formula & space group & theory & volume-normalised absorption cross-section of a small spherical particle in water over 400–700 nm [μm²/μm³] & volume-normalised absorption cross-section of a small spherical particle in water over 700–1350 nm [μm²/μm³] \\
\hline
Ti2Cu2Zn & Cmmm & r²SCAN & 16 & 4.7 \\
monoclinic Nb2RuPt6 & C2/m, monoclinic & r²SCAN & 8.4 & 3.0 \\
orthorhombic Pr3Tl5 & Cmcm, orthorhombic & r²SCAN & 14 & 4.8 \\
tetragonal RhAl8 & I4/mmm, tetragonal & r²SCAN & 8.7 & 2.2 \\